Simulation summary

Within PET-MAD-S 1.6 (machine-learned potential), Ag4SiGeSe2Te4 (Cm, #8) is found to have a ΔEf of -0.14 eV atom⁻¹.
P3Cl14Br (I4/m, #87) was studied in r2SCAN+rVV10 (remark: doubtful: it includes the strain energy of another functional's geometry), where its ΔEf equals -0.80 eV atom⁻¹.